DFT results

Calculations on SiCl4 at Ni-terminated Ni2Si(100) (δ phase, b < a < c axis convention) precovered by 15.3 Si per nm² (A = 1.05 nm²) with r2SCAN+rVV10//rev-vdW-DF2 (remark: the same calculation in rev-vdW-DF2 missed its lab check on clean surfaces; it binds differently on the clean surface) yield a change in adsorption energy from the clean surface (positive if weaker) of 0.67 eV.

With r2SCAN+rVV10, we obtain for the reaction OH(surface) + HCl(g) → Cl(surface) + H2O(g) on GaN(0001), with OH on three in four of the top Ga atoms and H2O on the rest, after replacing 8.6 OH per nm² by Cl (1.05 nm² cell) (remark: not checked against measurements; a rebuilt layer, which a real surface needn't reach; the polar slab has an unscreened field; the starting surface has a lower form) a mean reaction energy (from zero up to this coverage) of -0.30 eV and a mean reaction energy (from 5.7 per nm² up to this coverage) of 0.13 eV.

With rev-vdW-DF2, we obtain for monolayer SnSSe on monolayer GaSe, Se-Sn-S from the bottom, in AbbA CaB stacking (stacking sequence read from the bottom up, capital letters denote anions, lattice-matched by strain) (remark: not checked against measurements) a valence band maximum relative to the vacuum above of -6.243 eV and a conduction band minimum relative to the vacuum above of -5.704 eV.

With r2SCAN with semicore states, we obtain for a Zn atom (bonded to 6 O at 2.08 to 2.47 Å) in non-crystalline In–Ga–Zn oxide with [In]:[Ga]:[Zn] = 3:2:1 (no defects, quench #5) (remark: such values missed their lab check; a learned potential made the glass) a quadrupole coupling C_Q of ⁶⁷Zn of 21.2 MHz.

With r2SCAN meta-GGA, we obtain for Re (P6_3/mmc) (under uniaxial tension along [10-10], all other stress components relaxed) (remark: in r2SCAN the structure is unstable, or nearly so, even before it's strained) a transverse strain (perpendicular to the load and to [-12-10], at 1% tensile strain) of -0.2 %, a transverse strain (perpendicular to the load and to [-12-10], at 2.5% tensile strain) of -0.6 %, a transverse strain (perpendicular to the load and to [-12-10], at 5% tensile strain) of -1.3 %, a transverse strain (perpendicular to the load and to [-12-10], at 7.5% tensile strain) of -2.0 %, a transverse strain (perpendicular to the load and to [-12-10], at 10% tensile strain) of -2.8 % and a transverse strain (perpendicular to the load and to [-12-10], at 12.5% tensile strain) of -3.6 %.

With HSE06 hybrid DFT, we obtain for tin-site indium adjacent to tin-site indium (In(Sn)–In(Sn)) in rutile SnO2 (P4_2/mnm) (charge +1, spin 3/2, about C1 symmetry, nucleus: O with 2 Sn at 2.16 to 2.17 Å and 1 In at 2.29 Å, 2.93 Å from the atom with the most spin) (remark: a lower, rearranged state exists; a state with opposed spins is lower; the ground state is unsure) a principal ¹⁷O hyperfine value (smallest in size) of 26.8 MHz, a principal ¹⁷O hyperfine value (middle in size) of 27.0 MHz, a principal ¹⁷O hyperfine value (largest in size) of -105 MHz and a core-polarization part of the isotropic ¹⁷O hyperfine coupling of 37.8 MHz.

Calculations on oxygen-vacancy–fluorine complex near the interface of an amorphous HfO2 film on amorphous Al2O3 (a-HfO2 side of interface 1, d = 1.9 Å) with HISS (remark: one site in one model; the defect moves or rebonds away from this site; a lower structure may be missing; a nearby site is lower; a lower state of another sort isn't counted; not checked against measurements) yield a binding energy (positive if bound) relative to a free F atom (Fermi level at the VBM of amorphous HfO2) of 0.99 eV and a binding energy (positive if bound) relative to a free F atom (Fermi level at mid-gap of amorphous HfO2) of 4.17 eV.

With r2SCAN meta-GGA, we obtain for hafnium-site strontium adjacent to oxygen-site carbon (Sr(Hf)–C(O)) in baddeleyite-type HfO2 (ground-state structure at each charge state q) (remark: not checked against measurements) a lowest principal value of the elastic dipole (positive if it expands the crystal) (charge -2, Fermi level at the valence band top) of 18.9 eV, a middle principal value of the elastic dipole (positive if it expands the crystal) (charge -2, Fermi level at the valence band top) of 21.5 eV and a highest principal value of the elastic dipole (positive if it expands the crystal) (charge -2, Fermi level at the valence band top) of 32.5 eV.

With PBEsol on rescaled r2SCAN geometries, we obtain for a free-standing (111) slab, 0.71 nm thick, of Ag (Fm-3m) (3 layers of atoms, upper face decorated with ordered fluorine adatoms (6.9 nm⁻²), J ∥ [10-1], T = 300 K) (remark: not checked against measurements) a ballistic conductance per width (Fermi level shifted by -0.2 eV) of 5.58 G₀/nm, a ballistic conductance per width (Fermi level shifted by -0.1 eV) of 5.58 G₀/nm, a ballistic conductance per width (Fermi level shifted by +0.1 eV) of 5.39 G₀/nm and a ballistic conductance per width (Fermi level shifted by +0.2 eV) of 5.60 G₀/nm.

With r2SCAN meta-GGA, we obtain for Cd-site-doped CdTe (F-43m) with 9.0×10²⁰ Li atoms per cm³ (6.25% of that sublattice) (ordered doping with neutral centers, lattice parameters constrained to undoped r2SCAN+rVV10 values, excluding spin-orbit coupling) (remark: the same calculation in HSE06 missed its lab check) a rise of the absorption edge of 0.516 eV, an optical effective mass of the holes of 0.671 m_e and a unscreened plasma energy of 1.36 eV.

Calculations on the reaction Pt(MeCp)(CH3)3* → Pt(MeCp)(CH3)2* + CH3* on Pt(111) with harmonic transition-state theory on rev-vdW-DF2 (remark: this method missed its lab check on barriers; an adsorbate's ring lies on the surface, and has nearly left its metal; only an estimate, as no saddle converged) yield a log10 of the backward rate constant in s⁻¹ (300 °C, per site at unit coverages) of -11.0.

With r2SCAN ΔSCF on r2SCAN+rVV10 geometries, we obtain for a surface Co atom (bonded to 7 Si, and to Cl of the adsorbate; 0.4 Å below the adsorbate-free surface's top heavy atom) beside intact adsorbed WOCl4 on uncovered (111) face of CoSi2 with a terminal silicon–cobalt–silicon trilayer (coverage 0.91 × 10¹⁴ cm⁻²) (remark: its lab check passed, but had no case like this; partly dissociated, with a bond stretched by over 18%; its calibration, in a metal, may not carry over; at best metastable, as a reacted form is lower) a core-level Co 2p3/2 binding energy (from the Fermi level, calibrated to one measured line) of 778.27 eV.

Calculations on Nb dissolved in NiAl (Pm-3m) (element-rich limits at μ_i = μ_i(pure element) or where a vacancy formation energy reaches zero, other compounds neglected) with optB86b-vdW on r2SCAN geometries (remark: the same calculation in r2SCAN missed its lab check; this route is in doubt) yield an equilibrium activation energy of diffusion by Ni vacancies, from its most stable site (Ni-rich) of 5.81 eV, an equilibrium activation energy of diffusion by Al vacancies, from its most stable site (Ni-rich) of 2.36 eV, an equilibrium activation energy of diffusion by Ni vacancies, from its most stable site (Al-rich) of 2.62 eV and an equilibrium activation energy of diffusion by Al vacancies, from its most stable site (Al-rich) of 3.43 eV.

Calculations on the Langmuir–Hinshelwood step Al(CH3)3Cl* + Rh(CO)2* → Al(CH3)2Cl* + Rh(CH3)(CO)2* on Rh(100) with harmonic transition-state theory on rev-vdW-DF2 (remark: this method missed its lab check on barriers; the path may rise further; a lower minimum lies just before the saddle; only an estimate, as no saddle converged; further bonds break past the saddle) yield a log10 of the forward rate constant in s⁻¹ (200 °C, per site at unit coverages) of 8.8, a log10 of the forward rate constant in s⁻¹ (300 °C, per site at unit coverages) of 9.4 and a log10 of the forward rate constant in s⁻¹ (400 °C, per site at unit coverages) of 9.8.

Calculations on a free pair of neutral hafnium and mercury atoms (state: lowest found, energy reference: free atoms) with scalar-relativistic ωB97M-V (remark: not checked against measurements; lacks spin-orbit coupling, which matters here) yield an interaction energy (1.1 Å apart) of 198.8 eV, an interaction energy (1.2 Å apart) of 128.1 eV, an interaction energy (1.3 Å apart) of 83.95 eV, an interaction energy (1.4 Å apart) of 55.81 eV, an interaction energy (1.5 Å apart) of 37.58 eV and an interaction energy (1.6 Å apart) of 25.57 eV.

With r2SCAN meta-GGA, we obtain for gallium-site rhodium (Rh(Ga)) in GaAl3P4 (P-43m) (alloy with an ordered atomic arrangement) (remark: this charge state isn't settled) a Bader charge of the Rh atom (defect charge 0) of 0.06 e.

With DD-PBE0 on HSE06 geometries, we obtain for aluminum-site yttrium adjacent to aluminum-site yttrium (Y(Al)–Y(Al)) in AlN (charge -1, spin 1/2, about Cs symmetry, nucleus: Al with 4 N at 1.87 to 1.90 Å, 5.33 Å from the atom with the most spin) (remark: the isotropic part lacks core polarization) an isotropic ²⁷Al hyperfine coupling a of 30.6 MHz and an axial ²⁷Al hyperfine coupling b (A∥ = a + 2b) of 1.31 MHz.

With PBEsol on HSE06 geometries, we obtain for silicon-site iridium (Ir(Si)) in α-quartz SiO2 (P3_221) (charge -1, spin 1, about C2 symmetry, nucleus: Si with 4 O at 1.60 to 1.62 Å, 3.03 Å from the atom with the most spin, mean of 2 alike) a net spin on the atom (in its Voronoi cell) of 0.005 electrons.

Calculations on an O atom (in CHO2; bonded to C, and to Ga of the surface; accepting an H bond from O) of reacted HCOOH (split into CHO2 (on Ga) and H (on O)) on hydroxylated β-Ga2O3(010), with 5.8 terminal OH and 5.8 bridging OH per nm² (coverage 0.73 per nm²) with HSE06 ΔSCF on r2SCAN+rVV10 geometries (remark: its lab check passed, but had no case like this; other products may be lower) yield a core-level O 1s binding energy (from the vacuum level of the adsorbate-free surface, calibrated to one measured line) of 537.16 eV and a core-level O 1s binding-energy shift (relative to the substrate's own line) of 1.40 eV.

With r2SCAN + T-matrix, we obtain for a vacant O lattice site in monoclinic ZrO2 (threefold-coordinated O site, +2 charge state) (remark: not checked against measurements; the defect's scattering is probably a little low; a charged defect's resonance can depend on the cell's size; the host's anharmonic force constants fit less well than usual; a lower structure may have been missed; this charge state may not be the stable one) a lowest resonant phonon-scattering frequency (sharp or broad, from the scattering phase shifts) of 8.2 THz.

Calculations on iridium-site nickel (Ni(Ir)) in IrSi (Pnma) with optB86b-vdW on r2SCAN geometries (remark: not checked against measurements) yield a solution energy (against bulk Ni and bulk Ir) of 0.01 eV.

Calculations on the AlP(111) surface (F-43m) (relaxed 1×1 slab, thickness 19.0 Å, interlayer spacing at the cut 2.37 Å, one side Al-terminated and the other P-terminated) with r2SCAN meta-GGA (remark: may depend on the slab's thickness) yield a work function (on the side cut with Al outermost) of 3.96 eV and a work function (on the side cut with P outermost) of 5.51 eV.

Calculations on an O atom (bonded to 3 In; to 3 In and 1 Zn without the defect; 3.22 Å from the defect) at an O vacancy with one H 2.6 Å away (charge -1; as H on metal; the missing O was bonded to 3 In; the metals nearest to the vacant site are In at 1.9 Å, In at 2.2 Å, In at 2.3 Å, In at 2.9 Å and Zn at 3.2 Å) in non-crystalline In–Ga–Zn oxide with [In]:[Ga]:[Zn] = 10:1:1 with r2SCAN meta-GGA (remark: not checked against measurements; a learned potential made the glass; it may ionize in a larger cell; metals trap two of the electrons, and in HSE06 such forms are almost never as stable as charge +1; without the cell's charged background, about 0.2 eV higher per unit of positive charge; with the core hole its sign may differ) yield an initial-state O 1s binding-energy shift (relative to its element's mean in the defect-free film) of -0.25 eV and an initial-state O 1s binding-energy shift (relative to the same atom without the defect) of -0.35 eV.

Calculations on an O vacancy with added F near the interface of Si4O5N2 on Si(001) (4.7 Å into the amorphous Si4O5N2 from interface 1) with HISS (remark: one site in one model; the defect moves or rebonds away from this site; its rebonding leaves an atom further out short of a bond; not checked against measurements) yield a passivation reaction energy (negative if exothermic) exchanging atoms with F2 molecules (Fermi level at mid-gap of Si) of -5.53 eV and a passivation reaction energy (negative if exothermic) from HF, releasing 1/2 H2 (Fermi level at mid-gap of Si) of -2.49 eV.